Calculations on KLiCd2Bi2 (P-3m1, trigonal) with r²SCAN yield a volumetric mass density of 6.34 g/cc, a decomposition energy ΔE_d (compound minus competing phases) of 16 meV/atom, a cohesive energy of 1.90 eV atom⁻¹ and a density of states at the Fermi level of 0.05 per eV per atom.

With r²SCAN, we obtain for TiMoBAs (P-3m1, trigonal) a volumetric mass density of 6.87 g/cc, a decomposition energy ΔE_d (compound minus competing phases) of 209 meV/atom, a cohesive energy of 5.43 eV atom⁻¹ and a density of states at the Fermi level of 0.29 per eV per atom.

With r²SCAN, we obtain for delafossite CuGaO2 (R-3m) an effective hole mass m_h* along the direction of largest mass of 4.29 m₀, a splitting between the top two valence bands at the VBM of 1.00 eV, a smallest splitting between the lowest and next conduction bands near the conduction band minimum of 4.00 eV and a minimum splitting between the top two valence bands near the VBM of 0.71 eV.

With r²SCAN+rVV10, we obtain for Tl3SeI (Cmcm) an electron band mass of 0.29 m₀.

With HSE06, we obtain for SrAl2Se4 (Cccm, orthorhombic) a computed band gap of 4.0 eV.

With r²SCAN+rVV10, we obtain for RbCdScSe3 (Cmcm, orthorhombic) a total (electronic + ionic) dielectric constant of 19.

With r²SCAN, of the electrons alone, we obtain for RbAt (Fm-3m, cubic) a refr. index of 1.725 and a birefringence of 0.000.

With r²SCAN, we obtain for YPdPt2 (P4/mmm) a magnetic moment per atom of 0.0 μB per atom.

Calculations on Nd2CBr2 (P-3m1, trigonal) with r²SCAN+rVV10 yield a ΔE_f of -1.4 eV atom⁻¹.

With r²SCAN, we obtain for Al4ZrN5 (R3m, rhombohedral) a computed band gap of 0.0 eV.

Calculations on Sc2(CN2)3 (P63/mcm) with DD-r²SCANH yield a smallest vertical gap relative to the band gap E_g, both from DD-r2SCANH of 0.08 eV.

With HSE06, we obtain for Li2BaSrBi2 (P-6m2) a computed minimum direct band gap of 1.16 eV.

With r²SCAN, we obtain for Sc2Ni4CdPb (P4/mmm, tetragonal) a volumetric mass density of 8.75 g/cc, a cohesive energy of 4.10 eV atom⁻¹ and a density of states at the Fermi level of 0.596 per eV per atom.

With r²SCAN+rVV10, we obtain for Lu2GeC (P63/mmc, hexagonal) a magnetic moment per atom of 0.0 μB per atom.

With r²SCAN, of the electrons alone, at long wavelengths, we obtain for Pb2Si5O12 (I-4) a refr. index of 1.623 and a birefringence of 0.001.

With r²SCAN, we obtain for MnFe2Pd (Fm-3m, cubic) a largest site-resolved magnetic moment of 3.48 μB, a spontaneous magnetization of 2.20 T, a magnitude of the spin polarization at the Fermi level of 65 % and a ferromagnetic stabilization energy relative to the lowest competing magnetic order of 22 meV per magnetic atom.